Calculated properties

* intermediate of the gas-phase reaction Mo(N(CH3)2)4 + cyclo[NHSiH2NHSiH2] → Mo(NHSiH2NHSiH2N(CH3)2)(N(CH3)2)3, singlet, whose only reacting bonds are the old Mo-N and the old Si-N and the new Si-N, off the path; second reactant: a molecular model of a silazane ring of two Si; surface modeled: silicon nitride: ωB97X-D3(BJ) Mo-N bond length (bond that breaks during the reaction) 2.34 Å, Mayer bond order of the Mo–N bond broken in the reaction 0.27, Si-N bond length (bond that breaks during the reaction) 1.79 Å, Mayer bond order of the Si–N bond broken in the reaction 0.94, distance between the Mo and N atoms that become bonded in the reaction 2.50 Å, Mo–N Mayer BO (bond made in the reaction) 0.24
* transition state of the gas-phase protolysis Mo(N(CH3)2)4 + N2H4 → Mo(N(CH3)2)3(NH2NH) + HN(CH3)2, reaction path with spin multiplicity 1: ωB97X-D3(BJ) Mo···N separation in the bond undergoing cleavage 2.21 Å, breaking-bond Mo-N MBO 0.55, H···N separation in the bond undergoing cleavage 1.32 Å, breaking-bond H-N MBO 0.45, incipient Mo–N bond distance 2.22 Å, Mayer bond order of the forming Mo-N bond 0.59
* intermediate of the gas-phase ligand exchange Mo((CH3)3CN)2(N(CH3)2)2 + BH3 → MoH((CH3)3CN)2(N(CH3)2) + BH2N(CH3)2, singlet state, old and new bonds both present: ωB97X-D3(BJ) Mo-N bond length (bond that breaks during the reaction) 2.15 Å, Mayer bond order of the Mo–N bond broken in the reaction 0.44, B-H bond length (bond that breaks during the reaction) 1.29 Å, Mayer bond order of the B–H bond broken in the reaction 0.67, distance between the Mo and H atoms that become bonded in the reaction 1.94 Å, Mo–H Mayer BO (bond made in the reaction) 0.28